rev-vdW-DF2 gives Sn3GeS4 (space group Cm) a crystallographic density Dx of 4.766 g/cm^3, a mean NN distance of 2.560 Å, a lattice parameter a of 5.815 Å, a cell parameter along the b axis of 5.732 Å, a unit-cell parameter c of 11.65 Å and an angle between the a and c axes of the conventional cell of 90.07 degrees. DFT (PBE) gives ordered In0.2Ga0.4Al0.4Sb (space group R3m, #160) ((0001) biaxial strain, ε = +2%) a strain-induced change in total energy of 7.234 meV per atom and an average in-plane normal stress (+ tensile, − compressive) of 1.816 GPa. WC predicts that NiPtFe2 (space group Pmmm, #47) has a density of states N(E) averaged over approximately EF ± 0.2 eV of 0.626 states/eV per atom, a mean carrier speed at the Fermi energy of 4.120 10⁵ m/s, a DOS spin polarization near EF of -37.85 % and a largest atomic spin magnetic moment of 2.647 μ_B. PET-MAD-S 1.6 (machine-learned potential) gives ordered Si0.5Ge0.5 (space group Pmm2, #25) ((001) biaxial strain, ε = +1.5%) a volume of 21.8 Å³ per atom.